First-principles data

Task: estimate the HSE06 (relaxed in HSE06) result for Cl_O in a-InGaZnO4 (at an O site originally bonded to Ga at 1.86 Å, Zn at 1.97 Å, In at 2.21 Å) (remark: a learned potential made the glass; not checked against measurements; one site in one model).
Answer: reaction energy E_r for occupying the vacant O site from ½Cl2 (charge state going from 0 to +1, electron chemical potential at the CBM, negative if downhill) -1.62 eV and reaction energy E_r for occupying the vacant O site from ½Cl2 (charge state going from +2 to +1, electron chemical potential at the CBM, negative if downhill) -1.84 eV